Calculated properties

YPt2Ge2 in P4/nmm, neutral Pt vacancy defect (VPt) (4-fold site), supercell size: 30 atoms | DFT (PBEsol) | electronic DOS in a window of about ±0.4 eV centered on the Fermi energy 0.479 states/eV per atom
Nb3GaC in Cmcm, Hf-for-Nb substitution (HfNb) (14-fold site), substituted fraction x = 1/18 | DFT (PBEsol) | electronic DOS in a window of about ±0.4 eV centered on the Fermi energy 0.459 states/eV per atom
MgZrSb (0 0 1) in I4/mmm, film 7.4 angstroms in thickness | DFT (PBEsol) | electronic DOS in a window of about ±0.2 eV centered on the Fermi energy 0.544 states/eV per atom
Pd4As in P-42_1c | DFT-LDA (remark: doubtful: it includes the strain energy of another functional's geometry) | E_f -0.27 eV atom⁻¹
pseudo-hollandite TlCr5S8, neutral Cr vacancy defect (VCr) (site 2 of 3), pure-element reservoirs, 28-atom supercell | r2SCAN+rVV10 (remark: not the ground state; doubtful: it includes the strain energy of another functional's geometry) | formation enthalpy 4.22 eV
MgNi in P63/mmc, (10-10) surface, 4.3 Å film | r2SCAN meta-GGA | mean nearest-neighbour (NN) spacing 2.427 Å | film thickness measured between the outermost atomic centers 3.034 Å | minimum distance between any two atoms 2.216 Å
CuGeAsS in R3m, (11-20) surface, 3.8 Å film | r2SCAN meta-GGA | mean nearest-neighbour (NN) spacing 2.238 Å | film thickness measured between the outermost atomic centers 2.346 Å | minimum distance between any two atoms 2.202 Å
Na2CdSiSe4 in I-4 | PET-MAD-S 1.6 (machine-learned potential) | Voigt–Reuss–Hill shear modulus 7.47 GPa | polycrystalline Young's modulus (Hill) 20.50 GPa | elastic stiffness constant C11 52.81 GPa | elastic stiffness constant C12 24.51 GPa | elastic stiffness constant C13 27.50 GPa | elastic stiffness constant C33 23.61 GPa
Zr6RhAl2 in P-62m, neutral Al vacancy, 27-atom cell, from the pure elements | vdW-DF (remark: doubtful: it includes the strain energy of another functional's geometry) | formation enthalpy 2.52 eV
Hf8Si (1 0 0) in I4/mmm, film 18.6 angstroms in thickness | HSE06 hybrid DFT (remark: doubtful: it includes the strain energy of another functional's geometry) | surface energy γ 1.99 J/m^2
cadmium germanium diphosphide chalcopyrite, Co-for-Cd substitution (CoCd), substituted fraction x = 1/10 | DFT (PBEsol) | total spin magnetic moment of the cell 2.926 Bohr magnetons | maximum atom-resolved spin moment 1.596 Bohr magnetons
TiV3C2P2 (11-20) in P3m1, film 6.1 angstroms in thickness | HSEsol | work function φ 4.56 eV
KTlI2 in R-3m | HSE06+SOC | calculated largest energy gap near the Fermi level 3.558 eV | calculated gap between the highest occupied and lowest unoccupied levels 3.558 eV
AcScTeO6 (11-20) in P312, film 10.7 angstroms in thickness | r2SCAN+rVV10 | valence band maximum below the vacuum level 6.86 eV
Sc2Cu6Ge in C2/m | DFT (PBEsol) | E_f -0.25 eV atom⁻¹
dicadmium stannate in Pbam, Pb-for-Cd substitution (PbCd), substituted fraction x = 1/8 | HSE06 hybrid DFT | calculated largest energy gap near the Fermi level 1.797 eV | calculated gap between the highest occupied and lowest unoccupied levels 1.797 eV
ScAu2Zn (1 1 0) in Fm-3m, film 9.2 angstroms in thickness | r2SCAN meta-GGA | surface energy γ 1.14 J/m^2
TlCdSbBr6 in P312 | HSE06 hybrid DFT | lattice parameter along the a axis 7.243 Å | c-axis lattice parameter 7.395 Å | calculated density 4.537 g/cc | mean nearest-neighbour (NN) spacing 2.864 Å | minimum distance between any two atoms 2.796 Å
Y3Sc5N8 in Pm | PBEsol0 | calculated largest energy gap near the Fermi level 1.540 eV | calculated gap between the highest occupied and lowest unoccupied levels 1.540 eV
Mg12PdIn3 in P4/mmm, neutral Pd antisite on the In site (PdIn) (site 2 of 2), supercell size: 32 atoms | r2SCAN meta-GGA | electronic DOS in a window of about ±0.4 eV centered on the Fermi energy 0.385 states/eV per atom
La5Ag3 (1 1 0) in P4/mmm, film 13.3 angstroms in thickness | r2SCAN meta-GGA | surface energy γ 0.76 J/m^2
Sc4Rh2CoZn in R-3m, Ir-for-Rh substitution (IrRh), substituted fraction x = 1/8 | HSE06 hybrid DFT | electronic DOS in a window of about ±0.4 eV centered on the Fermi energy 0.394 states/eV per atom
SiN2 in Pa-3, Be substituting for N, 1 in 32 | DFT (PBEsol) | total spin magnetic moment of the cell 1 Bohr magnetons | maximum atom-resolved spin moment 0.084 Bohr magnetons
Fr2HgF2Cl2 (1 0 0) in I4/mmm, film 5.0 angstroms in thickness | HISS | valence band maximum below the vacuum level 7.22 eV
Ti2Ta5 in I4/mmm, neutral Ta vacancy defect (VTa) (next to 8 Ta), supercell size: 35 atoms | r2SCAN meta-GGA | mean outward relaxation of the nearest neighbours around the defect -0.141 Å | displacement d_max of the most displaced host atom 0.239 Å
Y3Bi2S in P-3m1 | HSEsol | electronic DOS in a window of about ±0.2 eV centered on the Fermi energy 0.270 states/eV per atom
In2Ga2Al2PN5 in C2 | DFT (PBEsol) | mixing energy relative to InGaAlN3 and InGaAlP3 in the Pmm2 structure 104.5 meV per atom
Mn3Rh, slab cut parallel to the (111) plane, approx. thickness 8 Å, Fe instead of the outermost Mn | r2SCAN meta-GGA | spin polarization around the Fermi energy -19.69 % | maximum atom-resolved spin moment 3.082 Bohr magnetons
L12 Ni3Sn in Pm-3m, Pb substituting for Sn, 1 in 8 | LDA (VWN) | electronic DOS in a window of about ±0.4 eV centered on the Fermi energy 0.875 states/eV per atom
CaNi4Sb2 (1 0 0) in P4_2/mnm, film 7.5 angstroms in thickness | PBEsol+DMFT | largest local d moment surviving at long times in the paramagnet 0.356 Bohr magnetons | maximum instantaneous local moment of a d shell 1.001 Bohr magnetons | quasiparticle mass enhancement 1/Z 1.682
Ti2Si in I4/mcm, Zn-for-Si substitution (ZnSi), substituted fraction x = 1/8 | r2SCAN meta-GGA | electronic DOS in a window of about ±0.4 eV centered on the Fermi energy 0.699 states/eV per atom
ZrMoN2 in P-6m2, neutral Mo interstitial, 32-atom cell | r2SCAN meta-GGA | electronic DOS in a window of about ±0.4 eV centered on the Fermi energy 0.430 states/eV per atom